First-principles data

amorphous HfO2 with 6.7 OH per nm², reaction O-H* + Y(MeCp)3 → O-Y(MeCp)2* + MeCpH (Y(MeCp)3 = tris(methylcyclopentadienyl)yttrium) at a full inhibitor layer of butanethiol (bound by BuSH + OH* → C4H9S* + H2O; 3.3 per nm²), less one molecule per cell,, 1.19 nm² cell by rev-vdW-DF2//r²SCAN+rVV10 (remark: not checked against measurements; one patch of a glass that a learned potential made) => reaction energy (from the separated reactants to the adsorbed products) -1.05 eV